First-principles data

Formula; Symmetry; Method; Fraction of the positive contribution to thermal expansion canceled by modes with negative Grüneisen parameters at 300 K (r2SCAN) [%]
LiYS2; R-3m; r2SCAN+rVV10; 0.00